HSE06 predicts that neutral Sᵢ in CdHg₂S₃ [I4̄m2] (30-atom cell, from the pure elements) (remark: doubtful: it includes the strain energy of another functional's geometry) has a formation enthalpy of 1.48 eV.
PET-OMat-S (machine-learned potential) predicts that Ca₂Ni₆CuAg₃ [Imm2] has a G_VRH of 50.45 GPa, an isotropic Young's modulus in the Voigt–Reuss–Hill (VRH) scheme of 130.4 GPa, a Γ-point frequency of the computational cell's topmost phonon branch of 268.2 cm^-1, an energy relative to the composition-weighted average of CaNi₃Cu₂ and CaNi₃Ag₂ in their P6/mmm forms of 9.719 meV per atom, a Poisson's ratio (Voigt–Reuss–Hill average) of 0.293 and a polycrystalline longitudinal elastic wave velocity vl of 4.900 km s⁻¹.
HSE06 gives the (001) surface of calcium metagermanate [C2/c] (8.0 Å film) an E_surf of 1.04 J/m^2.
r2SCAN predicts that neutral Cuᵢ in KNaTiF₆ [P312] (27-atom cell, from the pure elements) has a formation enthalpy of 2.74 eV.
r2SCAN predicts that neutral Vac_Ag (12-fold site) in Ag₃AuS₂ [C2/c] (24-atom cell) has a mean outward displacement of first-shell atoms from the defect site of 0.001 Å and a largest displacement of a host atom of 0.122 Å.
HISS predicts that the (100) surface of ordered In₀.₄Al₀.₆P₀.₄As₀.₆ [C2] (9.1 Å film) has a calculated E_gap of 1.82 eV.
PBEsol predicts that SrCa5SeTe5 [Cm] has a hole conductivity effective mass (directional harmonic mean) of 0.320 mₑ and an energy relative to the composition-weighted average of Sr₆SeTe₅ and Ca₆SeTe₅ in their C2/m forms of 4.672 meV per atom.
PBEsol gives a sheet of Hf₃ZrTiSe₉Cl (far pair) an a-axis lattice constant of 7.300 Å, a unit-cell edge length b of 15.92 Å, a z_max − z_min of the atomic positions of 3.400 Å and a minimum Cl–Cl separation of 6.155 Å.
PBEsol+SOC predicts that IrAl₃ [P6₃/mmc] has a DOS within ~0.4 eV of EF of 0.238 states/eV per atom.
PET-MAD-S 1.6 (machine-learned potential) gives CaPb₂ [Pnma] a Debye temperature derived from elastic moduli of 112.2 K.
HSE12s gives a (101) film of Zr₅Ga₃ (about 7 Å thick) a DOS within ~0.2 eV of EF of 0.977 states/eV per atom.
r2SCAN predicts that ordered YTe₀.₅S₀.₅ [P6₃/mmc] has a DOS within ~0.4 eV of EF of 0.320 states/eV per atom.